Computed values

Ir3 La2 Si4 Ta1 [P-4m2, tetragonal]; DFT (r2SCAN); Bader partial charge averaged over La sites 1.58 e; Bader partial charge averaged over Ta sites 1.06 e; Bader partial charge averaged over Ir sites -1.87 e; Bader partial charge averaged over Si sites 0.35 e
Br1 Cl6 H1 Ru1 [C2, monoclinic]; r²SCAN+rVV10; Bader partial charge averaged over Ru sites 1.39 e; Bader partial charge averaged over H sites 0.42 e; Bader partial charge averaged over Br sites 0.20 e; Bader partial charge averaged over Cl sites -0.34 e
F6 Fr2 Pb1 Rb1 [Fm-3m, cubic]; DFT (r2SCAN); 2p-projected electron count per F site in the occupied bands 5.7; fluorine 2p band centre (filled states only, valence band top at zero) -3.60 eV
LaMoN3 [P4mm]; DFT (r2SCAN); 5d-projected electron count per La site in the occupied bands 1.3; DOS-weighted average of E − E_F over occupied La 5d states -3.31 eV; 4f-projected electron count per La site in the occupied bands 0.2; DOS-weighted average of E − E_F over occupied La 4f states -2.05 eV; 4d-projected electron count per Mo site in the occupied bands 3.7; DOS-weighted average of E − E_F over occupied Mo 4d states -4.47 eV
KNaMgTe2 [I-4m2]; r²SCAN+rVV10; VB1–VB2 splitting 0.23 eV
Ag1 Ca1 Ga1 Sr1 [Amm2, orthorhombic]; DFT (r2SCAN); elastic shear modulus 9.6 GPa; modulus of elasticity 26.1 GPa; Poisson's ratio ν 0.36; ρ 4.35 g/cm3; incompressibility K 29.9 GPa; universal anisotropy index (5G_V/G_R + K_V/K_R − 6) 2.8
Br1 F4 Pu2 [R-3m, rhombohedral]; r²SCAN+U; real relative permittivity (n² − k²) at 633 nm 3.9; absorptive part ε_2 of the complex permittivity for 633 nm light 0.20
B14 Ca7 Rh20 [Fmmm, orthorhombic]; DFT (r2SCAN); ΔE_f -0.69 eV per atom
Bi1 Rh2 Sb1 [P-6m2, hexagonal]; DFT (r2SCAN); orbital-resolved DOS at E_F for Rh 4d (eV⁻¹ per Rh atom) 0.54; orbital-resolved DOS at E_F for Bi 6s (eV⁻¹ per Bi atom) 0.072; orbital-resolved DOS at E_F for Bi 6p (eV⁻¹ per Bi atom) 0.36; orbital-resolved DOS at E_F for Sb 5s (eV⁻¹ per Sb atom) 0.051; orbital-resolved DOS at E_F for Sb 5p (eV⁻¹ per Sb atom) 0.38
Eu1 O8 Se2 V1 [P-1, triclinic]; hybrid DFT (HSE06); calculated minimum vertical gap between the valence and conduction bands 2.56 eV
Al1 Co2 Fe2 [R-3m, rhombohedral]; DFT (r2SCAN); average Bader volume of Fe 11.9 Å^3; average Bader volume of Co 14.1 Å^3; average Bader volume of Al 6.1 Å^3
Al5 Cu1 Ni6 [Immm, orthorhombic]; DFT (r2SCAN); reflectance (λ = 450 nm) 36 %; reflectance (λ = 550 nm) 43 %; reflectance (λ = 633 nm) 48 %; reflectance (λ = 650 nm) 50 %
S6 Ti1 Zr2 [C2/m, monoclinic]; r²SCAN+rVV10; calculated minimum vertical gap between the valence and conduction bands 0.76 eV
Ni2 Sn1 Ti1 [P6_3/mmc, hexagonal]; DFT (r2SCAN); Ni–Ni nearest-neighbor distance 2.46 Å; Ni–Sn nearest-neighbor distance 2.51 Å; Ni–Ti nearest-neighbor distance 2.60 Å
Co1 Ir2 Ni1 [Cm, monoclinic]; r²SCAN + SOC; magnetic anisotropy energy density 3.00 MJ/m³; magnetocrystalline anisotropy (MCA) 0.94 meV per magnetic atom
Ba3 Ca1 Zn2 [P4/mmm, tetragonal]; DFT (r2SCAN); incompressibility 17 GPa
Cr2 In1 Na3 O6 [C2/m, monoclinic]; r²SCAN+U; volume per atom 10.9 Å3/atom
Al1 Fe2 [Pnma, orthorhombic]; DFT (r2SCAN); magnetic moment per atom 1.63 Bohr magnetons per atom
Ga1 Ir2 Li4 Si1 [P-4m2, tetragonal]; DFT (r2SCAN); ΔE_f -0.51 eV per atom
Cr1 Cu1 S4 V1 [Imma, orthorhombic]; DFT (r2SCAN); ΔE_f -0.95 eV per atom
Cl6 Cs1 Cu1 Rh1 [C2, monoclinic]; r²SCAN+rVV10; hole eff. mass (2° from bc-plane normal) 12 m0; hole effective mass along [010] 12 m0; hole effective mass at 2° from the c axis 34 m0
Ce2Ni3PtSi4 [P-4m2]; hybrid DFT (HSE06); calculated electronic band gap 0.00 eV
Al1 Ga1 La2 Pt4 [P-3m1, trigonal]; DFT (r2SCAN); elastic shear modulus 37.3 GPa; modulus of elasticity 101 GPa; Poisson's ratio ν 0.35; ρ 11.5 g/cm3; incompressibility K 107 GPa; universal anisotropy index (5G_V/G_R + K_V/K_R − 6) 0.25
Na2CaI2Br2 [C2/m]; r²SCAN+rVV10; electron density-of-states effective mass 0.89 m0; effective density of states in the conduction band at 300 K 2.1e+19 cm^-3; gap to the next-higher conduction band 0.26 eV; hole effective mass m_p* 1.3 m0; hole density-of-states effective mass 2.6 m0; VB effective density of states at 300 K 1.1e+20 cm^-3